AgMoTaW [Cmm2] by DFT-r2SCAN → resistivity ρ at 300 K 21.8 μΩ·cm
CHfInNb [P3̄m1] by DFT-PBEsol → resistivity ρ at 300 K 29.7 μΩ·cm
MoNbTaW [P4mm] by DFT-r2SCAN → resistivity ρ at 300 K 5.0 μΩ·cm
AgNi₄Zr [F4̄3m], +2.4% biaxial strain in the (001) plane by DFT-r2SCAN → resistivity ρ at 300 K 13.5 μΩ·cm